Computed values

a Mo3Ga(110)/AlF3(10-14) junction, fit 2 was studied in r2SCAN+rVV10, where its shortest interatomic distance across the interface equals 2.22 Å and its interfacial dipole energy equals -2.48 eV.

Within r2SCAN+rVV10, an InGaP2(100) [zincblende (110)]/Si(100) junction is found to have a shortest interatomic distance across the interface of 2.21 Å.